DFT results

When an O atom (bonded to C and Ti) of intact adsorbed Ti(OMe)4 on bare RuAl(110) (coverage 1.00 per nm²) is calculated with PBEsol ΔSCF on r²SCAN+rVV10 geometries (remark: its lab check passed, but had no case like this), the O 1s binding energy (referenced to the Fermi level, calibrated to one measured line) is 531.06 eV.

We ran B2GP-PLYP-D3(BJ)//ωB97X-D3(BJ) on gaseous PdCp(OH) (name: (cyclopentadienyl)(hydroxo)palladium) (remark: not checked against measurements) and found that its vertical detachment energy of the anion is 2.42 eV.

When the gas-phase dissociation TiClBr2⁺ → TiClBr + Br⁺ is calculated with ωB97M-V//ωB97X-D3(BJ) (remark: not checked against measurements; unsure, as CCSD(T) disagrees), the dissociation energy at 0 K is 6.28 eV.

We ran PBEsol on r²SCAN geometries on Cu migration by the vacancy mechanism in TaSi2 (P6222) (on Ta's site, paired with a vacancy of Ta) (remark: not checked against measurements) and found that its vacancy–solute binding energy, positive for attraction is 0.11 eV.